Calculated properties

Task: estimate the DFT-LDA result for WTiC2 (R-3m).
Answer: formation enthalpy -0.5 eV per atom

Q: What does GGA-PBEsol give for cubic ZrC (remark: doubtful: it includes the strain energy of another functional's geometry)?
A: The formation enthalpy is -0.9 eV per atom.
Measurements on it find a formation enthalpy of -44 kcal/mol (NaCl type, 298 K).

Q: What does GGA-PBE give for orthorhombic PdGe?
A: The formation enthalpy is -0.5 eV per atom.

Task: estimate the TPSS result for PdSeS (P2_1/c) (remark: doubtful: it includes the strain energy of another functional's geometry).
Answer: formation enthalpy -0.2 eV per atom